DFT results

crystal & case & method & mean bond length from W to the ligand's O on N [Å] & mean bond length from W to the ligand's carbonyl O [Å] & mean bond length from W to oxo [Å] & mean bond length from W to water [Å] & number of hydrogen bonds donated to the outer waters & number of hydrogen bonds accepted from the outer waters \\
\hline
[WO$_{3}$(C$_{2}$H$_{3}$NO$_{2}$)(H$_{2}$O)]²⁻ dissolved in water & octahedral, singlet, ligand bound by 1 O on N and 1 carbonyl O; ligand, in any protonation state: acetohydroxamate & B3LYP-D4/C-PCM with 12 explicit outer waters & 2.054 & 2.180 & 1.786 & 2.407 & 2 & 10 \\